First-principles data

a mean-field microkinetic model on rev-vdW-DF2 (worse than guessing on published processes) run on thermal ALD of Ru on Ru(0001) from Ru(dmpd)2, then HCOOH, doses: 10 Pa for 2 s then 100 Pa for 10 s, with 5 s purges, dmpd: 2,4-dimethylpentadienyl (remark: this model missed its lab check; the model has no sink for the precursor's carbon, so any that stays limits growth; self-limited growth) finished: net GPC (Ru, 400 °C) = 1.0 atoms/nm²
scalar-relativistic LDA run on pair of neutral He and Zn atoms in vacuum, lowest-energy electronic solution found, vs. two non-interacting atoms (remark: not checked against measurements) finished: interatomic potential energy U(r) at r = 1.2 Å = 5.286 eV, interatomic potential energy U(r) at r = 1.3 Å = 3.708 eV, interatomic potential energy U(r) at r = 1.4 Å = 2.672 eV, interatomic potential energy U(r) at r = 1.5 Å = 1.964 eV, interatomic potential energy U(r) at r = 1.6 Å = 1.461 eV, interatomic potential energy U(r) at r = 1.8 Å = 0.818 eV
harmonic transition-state theory on rev-vdW-DF2 run on surface step NbF₅* + SiH₃* → NbF₄* + SiH₃F* on the silicon-terminated (10-12) face of NbSi₂ (remark: this method missed its lab check on barriers; the saddle is only one stage's, and another may be higher; a lower path, on which other bonds change too, may exist; DFT didn't follow the whole path) finished: common logarithm of the rate constant of the forward reaction in s⁻¹ per site, at 200 °C and unit coverages = 4.2, common logarithm of the rate constant of the forward reaction in s⁻¹ per site, at 300 °C and unit coverages = 5.7, common logarithm of the rate constant of the forward reaction in s⁻¹ per site, at 400 °C and unit coverages = 6.9, log10 of the site-normalized backward rate constant in s⁻¹ at unit coverages, 300 °C = -0.3
r2SCAN-D4//PBE0-D3(BJ) run on gas-phase reaction SnH3Et → SnH2 + C2H6 (remark: not checked against measurements) finished: reaction enthalpy at 298 K = 57.8 kJ mol⁻¹
rev-vdW-DF2 run on the reaction CCH2CHC* + O* → CCHCHC* + OH* on Ir(211) (remark: this method missed its lab check) finished: E_act vs. separately adsorbed reactants = 1.23 eV
ωB97M-V//ωB97X-D3(BJ) run on gaseous AsH2(vinyl), name: vinylarsine finished: As 4p weight in the hole orbital created by vertical ionization = 66 %, As 4s weight in the hole orbital created by vertical ionization = 14 %, H 1s weight in the hole orbital created by vertical ionization = 11 %, C 2p weight in the hole orbital created by vertical ionization = 8 %, root-mean-square (RMS) radius of the orbital from which the electron is removed in vertical ionization = 1.6 Å
ωB97M-V//ωB97X-D3(BJ) run on SiH₃N(CH₃)₂ + SiH₂Cl₂ → CH₃N(CH₃)SiH₂SiHCl₂ + H₂ (silylation, gas phase) finished: Eckart transmission coefficient for the highest-energy transition state at 100 °C = 2.6, Eckart transmission coefficient for the highest-energy transition state at 200 °C = 1.7, Eckart transmission coefficient for the highest-energy transition state at 300 °C = 1.4, Eckart transmission coefficient for the highest-energy transition state at 400 °C = 1.3
r2SCAN+rVV10 run on Ru_6 cluster on a 1T-PtSe₂ monolayer, most stable flat-lying geometry (remark: the flat form isn't level) finished: shortest Ru-Ru internuclear distance in the cluster = 2.33 Å, shortest interatomic distance to Se in the surface = 2.28 Å, Σq_Bader over the cluster atoms = 0.86 e, cluster net spin magnetic moment from Hirshfeld analysis = 2.5 Bohr magnetons, cluster/support interaction energy with the isolated cluster kept at its adsorbed geometry (positive for attraction) = 7.34 eV